Calculated properties

compound	space group	system	functional	result
1T-hafnium(IV) selenide	P-3m1	+1% biaxial strain in the (0001) plane	DFT-LDA	strain energy 1.821 meV/atom; average in-plane normal stress (+ tensile, − compressive) 1.423 GPa
calcite calcium carbonate	R-3c	+2.25% shear strain between [1-100] and [0001]	MACE-MPA-0 (machine-learned potential)	strain energy 0.644 meV/atom; shear stress component 0.722 GPa
InN (indium(III) nitride)	-	+1.5% biaxial strain in the (0001) plane	PET-OMAD-S (machine-learned potential)	strain energy 5.102 meV/atom; average in-plane normal stress (+ tensile, − compressive) 3.502 GPa
monoclinic silver(I) carbonate	-	-0.8% uniaxial strain along [010]	DFT (PBEsol)	strain energy 0.253 meV/atom; axial stress under uniaxial loading (tensile positive) -0.756 GPa
W2MoSi6	C222	-0.5% uniaxial strain along [001]	DFT (PBE)	strain energy 0.380 meV/atom; axial stress under uniaxial loading (tensile positive) -1.721 GPa
orthorhombic AuTe2I	Pmma	-2.4% uniaxial strain along [010], other dimensions held	DFT (PBEsol)	strain energy 5.351 meV/atom; axial stress under uniaxial loading (tensile positive) -2.448 GPa
InGa2As3	P3m1	+0.8% biaxial strain in the (10-10) plane	vdW-DF-C09	strain energy 1.251 meV/atom; average in-plane normal stress (+ tensile, − compressive) 0.932 GPa
hexagonal MoCrC2	P63/mmc	-2% biaxial strain in the (0001) plane	DFT (PBEsol)	strain energy 17.07 meV/atom; average in-plane normal stress (+ tensile, − compressive) -15.10 GPa
CoNiSi4	R-3m	+1.5% uniaxial strain along [0001]	GFN1-xTB (tight binding)	strain energy 1.103 meV/atom; axial stress under uniaxial loading (tensile positive) 1.603 GPa
monoclinic TiGeSiO6	P2	-1% biaxial strain in the (001) plane	r2SCAN meta-GGA	strain energy 1.593 meV/atom; average in-plane normal stress (+ tensile, − compressive) -1.343 GPa
rhombohedral SnZrO3	R3m	+0.5% biaxial strain in the (0001) plane	PBE+D3(BJ)-ATM	strain energy 0.607 meV/atom; average in-plane normal stress (+ tensile, − compressive) 1.312 GPa
tetragonal Ga4P3As	P-4m2	-1.6% biaxial strain in the (001) plane	DFT-LDA	strain energy 4.766 meV/atom; average in-plane normal stress (+ tensile, − compressive) -2.354 GPa